Computed values

* CsK2Br3 in Immm, #71, 6 GPa: r2SCAN distance from Br to its farthest first-shell neighbor 3.354 Å, ΔV/V -21.38 %
* ordered Rb0.5Li0.5Br in Immm, #71, 1.5 GPa: r2SCAN distance from Br to its farthest first-shell neighbor 2.514 Å, ΔV/V -7.161 %
* GaCl2Br in C2/m, #12, 4.5 GPa: r2SCAN+D3(BJ) distance from Br to its farthest first-shell neighbor 2.251 Å, ΔV/V -20.07 %
* K3F2Br in Immm, +4.5% uniaxial strain along [100]: r2SCAN distance from Br to its farthest first-shell neighbor 3.557 Å, average lateral strain -1.197 %
* TeBr3 in Cm, #8, 0.5 GPa: HSE06+D3 distance from Br to its farthest first-shell neighbor 2.848 Å, ΔV/V -6.432 %
* orthorhombic caesium lead bromide in Pnma, #62, uniaxial strain ∥ [001]: -0.8%: r2SCAN distance from Br to its farthest first-shell neighbor 3.235 Å, average lateral strain 0.249 %
* H5NBr2 in Imm2, at 2 GPa: HSE06+D3 distance from Br to its farthest first-shell neighbor 2.041 Å, ΔV/V -11.23 %
* SbI3Br2Cl6 in P-1, #2, 6 GPa: r2SCAN+D3(BJ) distance from Br to its farthest first-shell neighbor 2.478 Å, ΔV/V -24.16 %